First-principles data

a free-standing (110) slab of cubic (Fm-3m) ZrO2 with 5 cation layers (symmetry-restricted, without adsorbates) was studied in r2SCAN+rVV10 (remark: not checked against measurements; keeps its phase only while its symmetry is held), where its effective coordination number in cation layer 1 (counted from the surface, mean of both faces) equals 5.8, its effective coordination number in cation layer 2 (counted from the surface, mean of both faces) equals 7.8 and its effective coordination number in cation layer 3 (counted from the surface, mean of both faces) equals 8.0.